DFT results

r2SCAN+U run on LiNiNbO₄ [P4₃22], (1 1 0) facet (remark: may be polar) finished: specific surface energy = 1.34 J m-2
r²SCAN run on HfTiO₄ [P2₁2₁2], (0 1 2) facet finished: specific surface energy = 1.23 J m-2
r²SCAN run on Zr₅Os [C2/m], (0 0 1) facet finished: specific surface energy = 1.68 J m-2
r²SCAN run on GaAs3O6 [Cmc21], (131) surface finished: specific surface energy = 0.07 J m-2
r²SCAN run on Sr₃CrS₅ [P6₃/mcm], (0001) facet (remark: perhaps lowered by a distortion) finished: specific surface energy = 0.64 J m-2
r²SCAN run on Tl₂SeBr₄Cl₂ [I4/mmm], (1 1 2) facet finished: specific surface energy = 0.09 J m-2
r²SCAN run on wurtz-stannite Cu₂MgSiSe₄, (1 2 0) facet finished: specific surface energy = 0.26 J m-2
r2SCAN+rVV10 run on Ba₂CuAg [R3m], (0001) facet finished: specific surface energy = 0.30 J m-2
r²SCAN run on Tb₅AgTl₄ [P4/mmm], (1 0 5) facet finished: specific surface energy = 0.90 J m-2
r²SCAN run on YCrO₃ [Pnma], (3 0 1) facet (remark: may be polar) finished: specific surface energy = 1.88 J m-2
r²SCAN run on K₂ZnS₂ [Ibam], (1 0 1) facet finished: specific surface energy = 0.38 J m-2
r²SCAN run on ZnHfO3 [R-3c], (01-12) surface finished: specific surface energy = 1.33 J m-2
r²SCAN run on CdO [P6₃/mmc], (0001) facet finished: specific surface energy = 0.64 J m-2; vs experiment: CdO (Fm-3m): mean surface energy 0.5 J/m² (rough surface enthalpy from heat of dissolution of powder, heat of solution calorimetry)
r²SCAN run on cubic SrTiO3 [Pm-3m], (211) surface finished: specific surface energy = 1.24 J m-2
r2SCAN+rVV10 run on GaAlN₂ [Pna2₁], (1 0 0) facet finished: specific surface energy = 2.35 J m-2
r2SCAN+rVV10 run on face-centered cubic Pr, (3 1 1) facet finished: specific surface energy = 1.07 J m-2